| Formula | System | Theory | Remark | net areal density of Pt atoms added per cycle at 200 °C [atoms/nm²] |
|---|---|---|---|---|
| thermal ALD of Pt on Pt(111) from Pt(CH3)3Cp, then O2, then CH3OH | doses: 10 Pa for 2 s then 100 Pa for 10 s then 100 Pa for 10 s, with 5 s purges | a mean-field microkinetic model on rev-vdW-DF2 (worse than guessing on published processes) | this model missed its lab check; depends on steps whose barriers are unknown; the precursor already loosens a ligand as it lands; the model has no sink for the precursor's carbon, so any that stays limits growth; self-limited growth, with solid C favoured | 1.2 |